First-principles data

Compound  Space group  Case  Theory  Remark  Result
AlInPAs  #160  neutral native As interstitial (As$_{\mathrm{i}}$), 28-atom simulation cell, with respect to the elemental phases  PBEsol  -  ΔE$_f$ 2.8 eV
zinc-blende GaN  #216  neutral Ga monovacancy (V$_{\mathrm{Ga}}$), 32-atom supercell  PBE  -  net spin magnetization integrated over the cell 3 Bohr magnetons; maximum spin magnetic moment on a single atom 0.423 Bohr magnetons
MgC$_2$(001) surface  #139  thickness t = 11.3 Å  PBE  -  surface energy σ 1.0 J/m^2
Au$_3$PdSr$_2$Ge$_4$  #21  -  PBEsol  -  DOS within ~0.4 eV of E$_F$ 0.382 states/eV per atom; energy of mixing ΔE$_{mix}$ (reference states: SrPd$_2$Ge$_2$ and SrAu$_2$Ge$_2$, both in space group I4/mmm) -0.595 meV/atom
AlGaN$_2$  #156  neutral Ga monovacancy (V$_{\mathrm{Ga}}$) (site 1 of 2), 32-atom supercell  PBEsol  doubtful: the moment doesn't fit the electron count, so bands are partly filled on this k-mesh  computed widest gap in the density of states around E$_F$ 1.542 eV; computed HOMO-LUMO gap 0.000 eV
ZrHf$_4$N$_5$  #71  -  PBEsol  -  DOS within ~0.2 eV of E$_F$ 0.294 states/eV per atom
Cu$_4$NaSb$_2$(11$\bar{2}$0) surface  #166  thickness t = 6.4 Å  r2SCAN  -  DOS within ~0.2 eV of E$_F$ 0.338 states/eV per atom
SnTiS$_3$Se  #156  neutral S monovacancy (V$_{\mathrm{S}}$) (site 1 of 3), 24-atom supercell at +1.6% (0001) epitaxial strain  PBE+D3(BJ)  -  average nearest-neighbor outward relaxation at the defect site -0.016 Å; largest atomic shift in the host crystal 0.740 Å